Simulation summary

Formula & Symmetry & Case & Functional & Remark & Result \\
\hline
GeP$_{3}$ & R-3m & structure optimized with r2SCAN & PBEsol + Boltzmann transport with a constant mean free path & the same calculation in r2SCAN missed its lab check & apparent carrier density from the size of the mean Hall coefficient at 295 K 2.83 ×10²² cm⁻³; Hall mobility at 295 K per nm of mean free path 1.04 cm²/(V s) \\
anion dissociation (AsH$_{2}$(NCO)⁻ → AsH(NCO)⁻ + H, gas phase) & - & - & ωB97M-V//ωB97X-D3(BJ) & not checked against measurements & dissociation energy at 0 K 1.94 eV \\
a-SiO$_{2}$ (4.1 OH/nm²) & - & HfCl4 adsorbed on a full inhibitor layer of (3-aminopropyl)triethoxysilane (bound by APTES + H* → SiC7H18NO2* + C2H6O; 1.4 per nm²), less one molecule per cell,, cell footprint 1.45 nm² & transition-state theory on ωB97M-V//r2SCAN+rVV10 & not checked against measurements; one patch of a glass that a learned potential made; the slab has a lower form; with estimated vibrations & Arrhenius activation energy of molecular desorption (250 °C) 1.89 eV; log10 of the rate constant of molecular desorption in s⁻¹ (150 °C) -5.5; log10 of the rate constant of molecular desorption in s⁻¹ (250 °C) -1.2; log10 of the rate constant of molecular desorption in s⁻¹ (350 °C) 1.7 \\
La5Ni2Al3 & Cmcm & r2SCAN structure, axes b < c < a & PBEsol & - & ballistic conductance per area (across the (001) plane) 0.289 ×10¹⁵ S/m²; ballistic conductance per area (across the (100) plane) 0.257 ×10¹⁵ S/m²; ballistic conductance per area (across the (010) plane) 0.242 ×10¹⁵ S/m²; ballistic conductance per area (across the (110) plane) 0.247 ×10¹⁵ S/m²; ballistic conductance per area (across the (101) plane) 0.284 ×10¹⁵ S/m²; ballistic conductance per area (across the (011) plane) 0.259 ×10¹⁵ S/m² \\
Si–C bond cleavage by aqueous OH⁻ in the low-k organosilicate cluster model SiF$_{3}$-CH$_{3}$ & - & 6 additional explicit water molecules, 1 M etchant, associative pathway, not the lowest path found & PBE0-D3(BJ)/SMD//B3LYP-D4 & this method missed its lab check & Gibbs energy barrier at 25 °C (largest rise from the reactants or any minimum reached first) 139.8 kJ/mol \\
rutile GeO2 & P42/mnm & C on O's site, neutral, 1e20 defects/cm³ & HSE06 (partly with r2SCAN force constants) + T-matrix and Boltzmann transport & the same calculation in r2SCAN missed its lab check; the change in the bonds probably reaches beyond the atoms calculated & lattice thermal conductivity at 300 K (perpendicular to c) 37.9 W/(m K); lattice thermal conductivity at 300 K (along c) 61.8 W/(m K) \\
polar Pca2_1 Hf$_{0.5}$Zr$_{0.5}$O$_{2}$(001) slab between the (110) faces of two molybdenum electrodes shorted together & - & 8 cation planes thick, ordered alloy, bcc Mo strained to fit the film, abrupt single-domain model, polarization counted from cubic fluorite, with Al in place of all the outermost cations and 1/2 O removed for each outermost cation at its top interface, polarized away from the top interface, at the interface that the polarization points toward & r2SCAN+rVV10 & not checked against measurements; the film reconstructed here & distance from the film's outermost cations to the electrode's first plane 2.59 Å; buckling of the electrode's first plane 0.39 Å; Bader charge of the nearer half of the electrode 0.71 e/nm²; mean Bader charge of the film's outermost O -1.26 e; greatest height of the film's O beyond its outermost cations 1.26 Å \\
a-Al$_{2}$O$_{3}$ (7.2 OH/nm²) & - & reaction O-H* + HBpin → O-B(pin)* + H2 (HBpin = pinacolborane), cell footprint 1.11 nm² & rev-vdW-DF2//r2SCAN+rVV10 & r2SCAN+rVV10 missed its lab check on barriers; a higher saddle may lie on the way; one patch of a glass that a learned potential made; other bonds change too; the slab has a lower form & transition-state energy (relative to the separated reactants) -0.35 eV \\